Calculated properties

intermediate of the gas-phase ligand exchange Mo(CH2CHCH2)Cp(CO)2 + TiCl4 → MoCpCl(CO)2 + Ti(CH2CHCH2)Cl3, spin singlet, original and newly formed bonds coexisting by ωB97X-D3(BJ) → molybdenum–carbon distance for the bond that the reaction cleaves 2.38 Å, Mo-C MBO (bond broken on reaction) 0.95, titanium–chlorine distance for the bond that the reaction cleaves 2.38 Å, Ti-Cl MBO (bond broken on reaction) 0.64, Mo-Cl bond distance (bond that forms during the reaction) 2.53 Å, Mayer bond index of the Mo-Cl bond that the reaction creates 0.62
the product complex of the gas-phase protolysis MoHCp(CO)3 + N2H4 → MoH(NH2NH)(CO)3 + CpH, singlet by ωB97X-D3(BJ) → molybdenum–carbon distance for the bond that the reaction cleaves 2.67 Å, Mo-C MBO (bond broken on reaction) 0.55, hydrogen–nitrogen distance for the bond that the reaction cleaves 2.50 Å, H-N MBO (bond broken on reaction) 0.00, Mo-N bond distance (bond that forms during the reaction) 2.12 Å, Mayer bond index of the Mo-N bond that the reaction creates 1.19
transition state of the gas-phase reaction MoH2Cp2 + SiF(OSiH3)3 → MoH2CpF + Si(OSiH3)3(cyclo[CHCHCHCHCH]), singlet path; second reactant: a molecular model of a fluoride; surface modeled: silica by ωB97X-D3(BJ) → interatomic distance R(Mo-C) of the cleaving bond 2.19 Å, Mo-C Mayer bond order (breaking bond) 2.51, interatomic distance R(Si-F) of the cleaving bond 1.80 Å, Si-F Mayer bond order (breaking bond) 0.63, interatomic distance R(Mo-F) of the incipient bond 2.55 Å, MBO(Mo···F) for the bond being formed 0.16
gas-phase silylation Mo(CH2CHCH2)Cp(CO)2 + SiH2Cl2 → Mo(SiHCl2)Cp(CO)2 + CH3CHCH2 by ωB97X-D3(BJ) → distance between the Mo and C atoms of the reacting bond in the first reactant 2.20 Å, Mo–C Mayer bond order in the first reactant (reacting bond) 1.98, Hirshfeld charge q_Mo in reactant 1 0.38 e, d(H–Si) of the reacting bond in the second reactant 1.47 Å, MBO(H–Si) for the reacting bond in the second reactant 0.94
pre-reaction complex of the gas-phase ligand exchange Mo(CH2CHCH2)4 + Zn(C2H5)2 → Mo(CH2CHCH2)3(C2H5) + Zn(CH2CHCH2)(C2H5), calculated as a singlet by ωB97X-D3(BJ) → molybdenum–carbon distance for the bond that the reaction cleaves 2.28 Å, Mo-C MBO (bond broken on reaction) 1.84, zinc–carbon distance for the bond that the reaction cleaves 1.96 Å, Zn-C MBO (bond broken on reaction) 0.96, Mo-C bond distance (bond that forms during the reaction) 5.18 Å, Mayer bond index of the Mo-C bond that the reaction creates 0.00